Computed values

Crystal  Case  Method  Remark  Result
Si0.5Ge0.5(100)-(2×1), with one F on each dimer atom  etch step F(g) → F (on the site's own Ge), with the surface's Ge-Si and Ge-F parted, and Si-F formed (the first reaction of F• near the Ge-Si back bond of (*Si)GeF3; once the site has reacted with 2 F2), at a site where one Ge atom starts bonded to F at 1.70, F at 1.75, F at 1.75, F at 2.28, Si at 2.37 Å, 1.22 nm² cell  r2SCAN+rVV10  this method missed its lab check on barriers; another bond may react more easily; no saddle was found; one random arrangement of the alloy; semilocal DFT tends to lower or remove radicals' barriers  activation energy from the initial state 0.00 eV
hydroxylated hexagonal La2O3(0001), with 10.0 OH per nm²  reaction O-H* + O-AlEt2* → (O)2AlEt* + C2H6 (later ligand exchange; following O-H* + AlEt3 → O-AlEt2* + C2H6; the grafted Al is bonded to one O and one OH of the surface), 1.20 nm² cell  ωB97M-V//r2SCAN+rVV10  r2SCAN+rVV10 missed its lab check on barriers; may be largely strain; other bonds change too  barrier height 1.28 eV; reverse barrier from the adsorbed products 1.94 eV
clean (0001) surface of Co  reaction SiH2* → SiH* + H* (further dissociation; following SiH4 → SiH3* + H* and then SiH3* → SiH2* + H*; the grafted Si is bonded to three Co of the surface), 0.84 nm² cell  rev-vdW-DF2//r2SCAN+rVV10  not checked against measurements  barrier height 0.00 eV; reverse barrier 0.20 eV
Si(111), with one Cl on each top Si atom  etch step (*Si)3SiCl + H2O(g) → (*Si)3Si(OH) + HCl(g) (H2O replacing Cl), 1.15 nm² cell  RPBE//r2SCAN+rVV10  r2SCAN+rVV10 missed its lab check on barriers  E_a (from the adsorbed state) 1.69 eV; transition-state energy minus the sum of the isolated reactant energies 1.74 eV; reverse barrier from the adsorbed products 1.74 eV; overall reaction barrier, taken as the greatest climb from any state to a later one on the energy profile including desorption 1.74 eV
amorphous SiO2 with an OH coverage of 4.1 nm⁻²  etch step (*O)2SiF(OH) + HCl(g) → (*O)2SiClF + H2O(g) (HCl replacing OH), at a site where one Si atom starts bonded to F at 1.59, O at 1.59, O at 1.61, O at 1.63 Å, 1.45 nm² cell  ωB97M-V//r2SCAN+rVV10  r2SCAN+rVV10 missed its lab check on barriers; one patch of a glass that a learned potential made; one site of one small amorphous model; the reference surface relaxed to a lower form; the surface is metastable, as it has a lower form  E_a from the adsorbed state 0.92 eV
otherwise H-terminated Ge(001)-(2×1)  reaction SiH2CH3* + H* → SiH2* + CH4(g) (elimination from an adsorbed fragment; the group's CH3 leaves with the other site's H) at neighbouring atoms of two dimers in one row (Ge-SiH2CH3 and Ge-H), 2.56 nm² cell  RPBE//r2SCAN+rVV10  not checked against measurements; a lower path may exist; a spin crossing wasn't calculated; a state with two lone dangling bonds may have a lower, spin-polarized form  barrier height 2.49 eV
pristine bixbyite Y2O3(111)  etch step CH3F(g) → CH3 (on 1 O) + F (on 3 Y) (CH3F breaking its C-F bond), 1.94 nm² cell  r2SCAN+rVV10  not checked against measurements  E_a (from the adsorbed state) 1.50 eV; transition-state energy minus the sum of the isolated reactant energies 0.71 eV; reverse barrier 3.72 eV
bare monoclinic HfO2(001)  etch step CH2F2(g) → CH2F (on 1 Hf and 1 O) + F (on 2 Hf), with the surface's Hf-O parted (CH2F2 breaking its C-F bond), 1.06 nm² cell  RPBE//r2SCAN+rVV10  not checked against measurements; the surface is metastable, as it has a lower form  E_a from the adsorbed state 1.16 eV; relative energy of the transition state, with the separated reactants as zero 1.17 eV; reverse barrier 3.34 eV
amorphous Ta2O5 with 4.7 OH/nm²  reaction O-H* + O-AlCl2* → (O)2AlCl* + HCl (later ligand exchange; following O-H* + AlCl3 → O-AlCl2* + HCl; the grafted Al is bonded to one O and two OH of the surface), 1.27 nm² cell  ωB97M-V//r2SCAN+rVV10  r2SCAN+rVV10 missed its lab check on barriers; one patch of a glass that a learned potential made  barrier height 1.18 eV; reverse barrier from the adsorbed products 0.04 eV; energetic span of the reaction path, desorption included (largest rise from any state to a later one) 1.43 eV
(0001) β-Si3N4 bearing 6.0 Si-H bonds and 6.0 NH groups per nm²  etch step (*N)2(*NH)SiH + HF(g) → (*N)2SiHF···*NH2 (HF adding across the Si-N back bond (to *NH)), 1.50 nm² cell  HSE06-D3(BJ)//r2SCAN+rVV10  r2SCAN+rVV10 missed its lab check on barriers  E_a (from the adsorbed state) 1.15 eV; transition-state energy minus the sum of the isolated reactant energies 0.69 eV; reverse barrier 0.61 eV
LaF3(0001) facet  ligand transfer F* + GeCl4 → Cl* + GeFCl3, which hands Cl to a top La atom (originally bonded to 9 F), 1.33 nm² cell  rev-vdW-DF2//r2SCAN+rVV10  r2SCAN+rVV10 missed its lab check on barriers; other bonds change too; the saddle may be that of another motion  activation energy from the initial state 0.63 eV; relative energy of the transition state, with the separated reactants as zero 0.12 eV; activation energy of the reverse reaction, measured from an intermediate 0.79 eV; effective barrier including desorption, defined as the largest rise from any state to a later state 0.69 eV
otherwise clean InN(10-10)  reaction AlCl3(g) + NH2* → NH(AlCl2)* + HCl(g) (exchange with a surface group; the two bonds swap partners) at a surface In atom, a neighbouring N bears H, 1.61 nm² cell  HSE06-D3(BJ)//r2SCAN+rVV10  not checked against measurements; a higher saddle may lie on the way; other bonds change too; the surface rearranged as it relaxed  activation energy from an intermediate 2.07 eV; ΔE‡ measured from the infinitely separated reactants -2.61 eV; activation energy of the reverse reaction starting from an intermediate 1.97 eV; energetic span of the reaction path, desorption included (largest rise from any state to a later one) 2.82 eV